## Ba₃Cu₂Cd₂Sb₄ (P3̄m1)
r2SCAN+rVV10 results
magnetization M: 0.00 Bohr magnetons per atom

## pyrite-type zinc diselenide
r2SCANh results
magnetization M: 0.00 Bohr magnetons per atom